Calculated properties

crystal & symmetry & system & method & remark & result \\
\hline
vacant O site near the boundary between non-crystalline HfO$_2$ and non-crystalline SiO$_2$ & - & 5.4 Å into the amorphous SiO2 from interface 1, total charge 0, reaction: Si-Si + H2 → Si-H + H-Si & HSE & one path at one site in one model; not checked against measurements & initial-state energy, E$_{IS}$, with the lone neutral site and H$_2$ in the gas phase as the energy zero -0.01 eV; TS energy referenced to the separated reactants, neutral site and gas-phase H$_2$ 3.37 eV \\
antiparallel bilayer of HfS2 on GaS sliding from AbbA BaC to AbbA CbA stacking & - & site order bottom to top, uppercase = anion, coherently strained layers & DFT-LDA & not checked against measurements; the LDA lacks long-range dispersion & interlayer binding energy (in AbbA CbA stacking) 10.93 meV/Å² \\
a free-standing (010) film of 6 cation layers cut from monoclinic (P21/c) HfO2 & - & at +3% biaxial strain, bare & r2SCAN+rVV10 & this method missed its lab check & bulk-referenced out-of-plane strain between cation planes 1 and 2 (labeled from the surface, two-face average) -8.1 %; bulk-referenced out-of-plane strain between cation planes 2 and 3 (labeled from the surface, two-face average) 2.5 %; bulk-referenced out-of-plane strain between cation planes 3 and 4 (labeled from the surface, two-face average) -0.6 % \\
non-crystalline In–Ga–Zn oxide with [In]:[Ga]:[Zn] = 1:3:2 & - & In atom (bonded to 6 O at 2.09 to 2.41 Å), defect-free quenched configuration #3 & HSE06 on r2SCAN geometries & such values missed their lab check, which had only other elements; a learned potential made the glass; the sign means little, as η is near 1 & quadrupole coupling constant C_Q of ¹¹⁵In 88 MHz \\
electron-impact fragmentation of TeH(NCO) gas into the cation Te(NCO)⁺ and the atomic anion H⁻ & - & - & PBE0-D3(BJ)//ωB97X-D3(BJ) & not checked against measurements & thermochemical onset at 0 K 10.59 eV \\
gas-phase dissociative ionization e⁻ + Mo(NtBu)H → Mo(NtBu)⁺ + H + 2 e⁻ & - & - & PBE0-D3(BJ)//ωB97X-D3(BJ) & not checked against measurements & thermochemical onset at 0 K 8.83 eV \\
vapor-phase oxidative addition (OA) step W(CO)$_5$ + Si$_2$H$_6$ → W(SiH$_3$)$_2$(CO)$_5$ & - & - & transition-state theory with Eckart tunneling on PBE0-D3(BJ)//ωB97X-D3(BJ) (ωB97X-V for some structures) & the same calculation in ωB97M-V missed its lab check on rates; overstated, as the saddle lies below the reactants; may be far slower at low pressure & log10(k$_∞$/cm³ molecule⁻¹ s⁻¹) at 100 °C -11.0; log10(k$_∞$/cm³ molecule⁻¹ s⁻¹) at 200 °C -11.7; log10(k$_∞$/cm³ molecule⁻¹ s⁻¹) at 300 °C -12.1; log10(k$_∞$/cm³ molecule⁻¹ s⁻¹) at 400 °C -12.3 \\
elementary step CH$_3$CH$_2$C(O)CHCHCHCH* + O* → CH$_3$CH$_2$C(O)CHCHCHC* + OH* on Ru(0001) & - & - & rev-vdW-DF2 & - & C-H separation at the saddle point for the dissociating bond 1.47 Å; H-O bond length in the transition state (forming bond) 1.27 Å; magnitude of the TS imaginary frequency with the slab atoms held fixed 1583 cm^-1; Q$_{ads}$^TS (Bader, net) -1.61 e; ZPE correction to the forward barrier -0.11 eV \\
CHCHO adsorbed on W(110) & - & - & rev-vdW-DF2 & this method missed its lab check & formation energy taking CH$_4$(g), H$_2$O(g) and H$_2$(g) as reference states 0.74 eV \\
an extra Co atom in amorphous Si3N4 & - & Fermi level at mid-gap & PBEsol on r2SCAN geometries & not checked against measurements; a learned potential made the glass; the guest binds to a flaw of the glass in some cells; this method may prefer other sites & stable charge state q 0.00 e \\
diamond-cubic germanium & Fd-3m & Ba$_\text{Ge}$ & HSE & a further charge may be stable; a charge may not be stable; this method missed its lab check & lowest thermodynamically stable charge state -2 e \\
freestanding ZnO thin film with (100) surfaces and 12 cation layers derived from the Fm-3m rocksalt structure & - & clean surface & one-shot HSE06 on r2SCAN+rVV10 orbitals and geometries & not checked against measurements & E$_{surf}$ (mean of both faces) 0.65 J/m2; energy above the bulk wurtzite phase (P63mc) 318.3 meV per cation; energy of the crystal that it was cut from relative to the bulk wurtzite (P63mc) phase 256.7 meV per cation \\
Y + Os system (two neutral atoms in free space) & - & b = 0 trajectory on the lowest electronic state found, as a function of relative translational energy & scalar-relativistic PBE0 & not checked against measurements & r$_{min}$ at 300 eV 0.941 Å; r$_{min}$ at 1000 eV 0.706 Å; r$_{min}$ at 3000 eV 0.519 Å \\
thermal atomic layer deposition of CoSi$_2$ from CoCl$_2$ followed by Si$_3$H$_8$ on the Si-terminated CoSi$_2$(111) surface & - & doses: 10 Pa for 2 s then 100 Pa for 10 s, with 5 s purges & a mean-field microkinetic model on r2SCAN+rVV10//rev-vdW-DF2 (worse than guessing on published processes) & this model missed its lab check; growth from the precursor alone may be false; some by-products' volatility is assumed; saturation is unsure, as dense layers rebuild the surface; self-limited growth, off the film's composition & net Co GPC at 200 °C 7.9 atoms/nm²; net Si GPC at 200 °C 7.9 atoms/nm² \\
ruthenium aluminide & Pm-3m & freestanding (100) thin film (t = 1.94 nm), 13-atomic-layer slab with two Al-terminated surfaces & r²SCAN & - & relaxed d_1,2 (top layer = 1) 1.227 Å; relaxed d_2,3 (top layer = 1) 1.564 Å; relaxed d_3,4 (top layer = 1) 1.476 Å \\
hydrolytic scission of the Si–N linkage of Si(NHSiH$_3$)$_2$(OH)-NHSiH$_3$, a molecular model of silicon nitride, facilitated by 1,2-diaminoethane in aqueous medium & - & extra explicit waters: 3, etchant: 1 M, mechanism: associative, path: alternative to the lowest found & ωB97M-V/C-PCM//B3LYP-D4 & this method missed its lab check; ωB97M-V's Si-N barriers are far below those from measured etch rates & activation free energy at 25 °C (largest rise from the reactants or any earlier minimum) 67.8 kJ/mol \\
molybdenum monocarbide & P-6m2 & Al$_\text{Mo}$ & r²SCAN & - & Bader charge on Al 2.34 e; atomic magnetic moment of aluminum 0.0 μB; V$_{rel}$ -0.4 Å³; shortest aluminum-carbon distance 2.25 Å; shortest aluminum-molybdenum distance 2.78 Å \\
hydrogen-passivated silicon (110) surface outside the reaction site & - & reaction Cl* + H* → HCl(g) (recombinative desorption) at two bonded surface atoms (Si-Cl and Ge-H), 1.25 nm² simulation cell & HSE06-D3(BJ)//r2SCAN+rVV10 & r2SCAN+rVV10 missed its lab check on barriers & activation barrier 2.42 eV; barrier for the back reaction of the adsorbed products 0.08 eV; energetic span δE, max(E$_j$ − E$_i$) with state j after state i, desorption included 2.66 eV \\
rhodium & Fm-3m & freestanding (110) thin film (t = 0.67 nm), slab of 5 atomic layers, ordered F adlayer (9.8 atoms/nm²) on the top surface & r²SCAN & magnetic here, unlike the bulk, perhaps spuriously & relaxed d_1,2 (top layer = 1) 1.313 Å; relaxed d_2,3 (top layer = 1) 1.283 Å; relaxed d_3,4 (top layer = 1) 1.475 Å \\
IGZO & P2/m & S$_\text{O}$, Ga and Zn ordered in rows, charge +1, spin 1/2, on the O site with 2 Ga and 2 Zn at a mean 2.03 Å, about Cs symmetry, nucleus: O with 1 Ga at 1.87 Å and 2 Zn at 1.99 to 2.00 Å, 2.78 Å from the atom with the most spin, mean of 2 alike & HSE & this charge is never the stable one & Fermi contact hyperfine coupling a$_{iso}$ of ¹⁷O -29.3 MHz; ¹⁷O axial hyperfine parameter b with A∥ = a + 2b -15.7 MHz; ¹⁷O nuclear quadrupole coupling e²Qq/h 3.56 MHz; asymmetry of the EFG tensor 0.66; net spin within the atom's Voronoi cell 0.092 electrons; integrated s spin density inside the atomic PAW sphere 0.004 electrons \\
Σ25 (430)[001] symmetric tilt grain boundary in CsCl-type NiAl & - & - & LAK + Landauer transport & the same calculation in r2SCAN missed its lab check on pure metals' clean boundaries; may depend on the cell's size & resistance–area product (RA) 0.509 fΩ m²; mean electron reflection probability 34.3 %; area-normalised Landauer conductance, G/A 0.6741 ×10¹⁵ S/m² \\
gas-phase reaction AlH(CH$_3$)$_2$ + N$_2$H$_4$ → Al(NH$_2$NH)(CH$_3$)$_2$ + H$_2$ & - & - & PW6B95-D3(BJ)//ωB97X-D3(BJ) & the same calculation in ωB97M-V missed its lab check on activation energies & ΔH‡(298 K) relative to separated reactants on the singlet surface -0.5 kJ/mol \\
4H-silicon carbide & - & H$_\text{i}$, 4H polytype, +1 charge state, defect concentration 1×10²⁰ cm⁻³, free-carrier scattering neglected, RTA at 300 K & HSE06 (partly with r2SCAN force constants) + T-matrix and Boltzmann transport & the same calculation in r2SCAN missed its lab check on dopants that give free carriers; the defect's scattering is probably a little low; rough, as an atom is too loosely held to be harmonic & frequency up to which the spectral thermal conductivity integrates to 50% of κ$_{lat}$ 3.5 THz; phonon mean free path Λ corresponding to a normalized cumulative thermal conductivity of 50% 430 nm \\
Si(110) with one H on every top Si atom after H→Br exchange of 9.6 per nm² & - & removal of one surface atom as SiBr2(g), in-plane supercell area: 1.25 nm2 & HSE06//r2SCAN+rVV10 & not checked against measurements; a rebuilt layer, which a real surface needn't reach; an upper bound & ΔE$_{removal}$ at the most favorable site found, with any ligands drawn from the surface 3.43 eV \\
OsAl & Pm-3m & migration of the C interstitial & r2SCAN+rVV10 + harmonic transition-state theory on rescaled r2SCAN geometries and vibrations & not checked against measurements & base-10 logarithm of the diffusivity D (m²/s) at 100 °C -31.0; base-10 logarithm of the diffusivity D (m²/s) at 400 °C -20.0; base-10 logarithm of the diffusivity D (m²/s) at 800 °C -14.9; Arrhenius activation energy E$_a$ of diffusion at 400 °C 1.82 eV; log₁₀ of the diffusivity prefactor in m²/s at 400 °C -6.4 \\
exchange reaction MoBr$_4$(g) + AlH$_3$(g) → MoHBr$_3$(g) + AlH$_2$Br(g) & - & - & transition-state theory with Eckart tunneling on PW6B95-D3(BJ)//ωB97X-D3(BJ) & not checked against measurements; in ωB97M-V at 300 °C it's limited by collisions, so only an upper bound; part of the path wasn't followed, so the barrier may be higher; overstated, as the saddle lies below the reactants & log10(k$_∞$/cm³ molecule⁻¹ s⁻¹) at 100 °C -9.4; log10(k$_∞$/cm³ molecule⁻¹ s⁻¹) at 200 °C -9.3; log10(k$_∞$/cm³ molecule⁻¹ s⁻¹) at 300 °C -9.3; log10(k$_∞$/cm³ molecule⁻¹ s⁻¹) at 400 °C -9.3 \\
NiSi & Pnma & free-standing 1.67 nm thick (001) film, 24 atomic layers, both faces Si-terminated and cut 0.59 Å above the next Ni layer & PBEsol on rescaled r2SCAN geometries & not checked against measurements & energy per atom relative to the bulk crystal at 0 K 0.190 eV per atom; (E − E$_{bulk}$)/A at 0 K (A the nominal surface area) 2.15 J/m2 \\
reaction SiH2I2* → SiH2I* + I* on Si-terminated PtSi(011) (axes b < a < c) precovered with 3.8 CH2CHCH2 per nm² & - & periodic surface cell of 1.58 square nanometres & rev-vdW-DF2 & this method missed its lab check on clean surfaces' barriers; the barrier may be too high, as the path starts above the reactants' lowest state; it binds differently on the clean surface & TS energy shift, covered minus clean surface, gas-referenced 0.92 eV \\
bare β-Si3N4(10-10) & - & - & PBEsol ΔSCF on r2SCAN+rVV10 geometries & its lab check passed, but had no case like this & Si 2p3/2 binding energy (interior line, about 2 Å deep, referenced to the vacuum level, calibrated to one measured line) 107.27 eV; N 1s binding energy (interior line, about 2 Å deep, referenced to the vacuum level, calibrated to one measured line) 403.66 eV \\
oxygen vacancy (V_O) in a-In$_2$O$_3$ & - & 180-atom cell, configuration 2 & r²SCAN & a learned potential made the glass; not checked against measurements; the RPA puts such levels lower in energy; the neutral vacancy may ionise in a larger cell & trap depth below E$_C$ of the (+2/0) level, with the energetically preferred site taken for each charge -0.73 eV \\
BH$_3$(ads) on (CH$_3$)$_3$CN-precovered Mo(110) with a (CH$_3$)$_3$CN areal density of 1.7 × 10^14 cm⁻² & - & periodic surface cell of 1.75 square nanometres & RPBE//rev-vdW-DF2 & the same calculation in rev-vdW-DF2 missed its lab check on clean surfaces & surface binding energy of the adsorbate, E$_b$ (negative if bound) -2.46 eV \\
gas-phase dissociative electron attachment e⁻ + SiH2(tBu) → SiH(tBu)⁻ + H & - & - & CCSD(T)//ωB97X-D3(BJ) & not checked against measurements & thermochemical onset at 0 K 1.94 eV \\